(CH₃)₃CNH₂ on F-precovered Mo(110) (10.7 F/nm²) (1.12 nm² cell) was studied in rev-vdW-DF2 (remark: the layer rearranges into a higher form than its reference, and a lower one may exist; the layer has a lower arrangement that the search missed), where its net Bader charge on the adsorbate equals 0.17 e, its work function change on adsorption equals -0.75 eV and its highest harmonic wavenumber of the adsorbate equals 3329 cm-1.

Within rev-vdW-DF2, atomic N adsorbed on Pt(111) is found to have a net Bader charge on the adsorbate of -0.62 e, a work function change on adsorption (one adsorbate per 1.29 nm²) of -0.01 eV and a highest harmonic wavenumber of the adsorbate of 524 cm-1.

Within rev-vdW-DF2, Rh(CH3C(O)CHC(CH2)O)(acac) adsorbed on Rh(100) (acac: acetylacetonate) is found to have a net Bader charge on the adsorbate of -0.50 e, a work function change on adsorption (one adsorbate per 1.82 nm²) of -0.75 eV and a highest harmonic wavenumber of the adsorbate of 3063 cm-1.

Within rev-vdW-DF2, Ru(dmpd)2 adsorbed on Ru(0001) precovered with 5.0 O per nm² (1.59 nm² cell, dmpd: 2,4-dimethylpentadienyl) is found to have a net Bader charge on the adsorbate of 0.07 e, a work function change on adsorption of -1.50 eV and a highest harmonic wavenumber of the adsorbate of 3105 cm-1.

CHCHO adsorbed on the Ir(100) surface was studied in rev-vdW-DF2, where its net Bader charge on the adsorbate equals -0.57 e, its work function change on adsorption (one adsorbate per 1.19 nm²) equals -0.45 eV and its highest harmonic wavenumber of the adsorbate equals 3039 cm-1.

MoCl5 adsorbed on fluorinated anatase TiO2(101), with 5.2 terminal F and 5.2 bridging F per nm² (coverage 0.86 per nm², intact) was studied in r2SCAN+rVV10 (remark: the gap nearly closes, so it's sensitive to the cell and method), where its net Bader charge on the adsorbate equals 0.25 e, its vacuum level shift on adsorption equals -0.32 eV and its magnitude of the adsorbate's Hirshfeld spin moment equals 0.72 μB.

aniline adsorbed on bare β-Si3N4(10-10) (coverage 0.76 per nm², intact) was studied in r2SCAN+rVV10 (remark: at best metastable, as a reacted form is lower in r2SCAN+rVV10; a bond of the surface opens), where its net Bader charge on the adsorbate equals 0.12 e and its vacuum level shift on adsorption equals -1.87 eV.

Within rev-vdW-DF2, SiH₂I₂ on Si-terminated tetragonal WSi₂(112) with 18.5 preadsorbed W atoms per nm² (1.24 nm² cell) (remark: an adsorbed state may be short-lived; it may split as it lands; the layer is metastable) is found to have a net Bader charge on the adsorbate of -0.22 e, a work function change on adsorption of -0.58 eV and a highest harmonic wavenumber of the adsorbate of 2131 cm-1.

PF₃ adsorbed at 8.6 SiCl nm⁻² precoverage on the Ni-terminated δ-Ni₂Si(100) surface (axes b<a<c) (1.05 nm² cell) was studied in rev-vdW-DF2 (remark: the layer rearranges into a lower form than its reference), where its net Bader charge on the adsorbate equals -0.01 e, its work function change on adsorption equals -0.34 eV and its highest harmonic wavenumber of the adsorbate equals 830 cm-1.

SiH₃ adsorbed on Si-terminated MnP-structured RhSi(011) (b < a < c) precovered with 8.8 Cl nm⁻² (1.58 nm² cell) was studied in rev-vdW-DF2, where its net Bader charge on the adsorbate equals 0.46 e, its work function change on adsorption equals -0.11 eV and its highest harmonic wavenumber of the adsorbate equals 2204 cm-1.

Within rev-vdW-DF2, SiHCl₃ adsorbate on CoSi₂(111) (Si termination) precovered with diisopropylacetamidinate at 1.3 nm⁻² (1.49 nm² cell, iPr-amd: N,N'-diisopropylacetamidinate) is found to have a net Bader charge on the adsorbate of -0.03 e, a work function change on adsorption of 0.10 eV and a highest harmonic wavenumber of the adsorbate of 2224 cm-1.

Within rev-vdW-DF2, Al(C2H5)3 adsorbed on Al-terminated θ-CuAl2(001) precovered with 3.3 (Cp) per nm² (1.83 nm² cell) is found to have a net Bader charge on the adsorbate of -0.01 e, a work function change on adsorption of 0.32 eV and a highest harmonic wavenumber of the adsorbate of 2981 cm-1.

RuH₂(PF₃)₄ on Al-terminated RuAl(100) with 2.5 preadsorbed CH₃ per nm² (1.61 nm² cell) was studied in rev-vdW-DF2 (remark: an adsorbed state may be short-lived), where its net Bader charge on the adsorbate equals -0.25 e, its work function change on adsorption equals -0.34 eV and its highest harmonic wavenumber of the adsorbate equals 1911 cm-1.

aniline adsorbed on bare monoclinic ZrO2(001) (coverage 0.93 per nm², intact) was studied in r2SCAN+rVV10 (remark: the surface is metastable, as it has a lower form), where its net Bader charge on the adsorbate equals 0.08 e and its vacuum level shift on adsorption equals -0.74 eV.

Within rev-vdW-DF2, atomic O adsorbed on Al/Cu-terminated η2-CuAl(001) (axes b < c < a) is found to have a net Bader charge on the adsorbate of -1.62 e, a work function change on adsorption (one adsorbate per 1.23 nm²) of 0.29 eV and a highest harmonic wavenumber of the adsorbate of 589 cm-1.